Calculated properties

| formula | space group | case | functional | volume [Å³/atom] |
|---|---|---|---|---|
| MoCo3Si4 | R3 | - | DFT-PBEsol | 12 |
| Pb3CdSe2Te2 | R-3m | -1.5% biaxial strain in the (11-20) plane | PET-MAD-S 1.6 (machine-learned potential) | 30 |
| Mo4Pd5Pt3 | C2 | - | EAM (force field) | 16 |
| SrMgSi4 | P6/mmm | - | DFT (LDA) | 19 |
| Zr5Al3 | I4/mcm | uniaxial strain ∥ [001]: -1.5% | DFT-PBEsol | 20 |
| LaYO3 | R-3 | - | hybrid DFT (HSE06) | 16 |
| cubic double perovskite Sr2AlNbO6 | - | - | optB88-vdW | 12 |
| ordered Sr0.5Ca0.5Se2 | P4/nbm | - | DFT-PBEsol | 25 |
| Hg3Zn2S5 | I-4m2 | - | DFT-PBEsol | 23 |
| Ti5Co2 | C2/c | pressure: 5 GPa | DFT-PBEsol | 14 |
| SrAg4Sn | F-43m | - | DFT (r2SCAN) | 21 |
| Mg4Zn3O7 | R3m | biaxial ε_∥ = -3%, (11-20) plane | rigid-ion Morse (force field) | 9 |